Computed values

The point defect Mn$_{Ga}$ in GaInO$_{4}$Zn [P2/m] (Ga and Zn ordered in rows, charge +1, spin 3/2, about Cs symmetry, nucleus: Mn with 5 O at 1.78 to 2.02 Å, part of the defect and with the most spin) was studied in DD-PBE0 on HSE06 geometries, where its net spin on the atom (in its Voronoi cell) equals 2.924 electrons.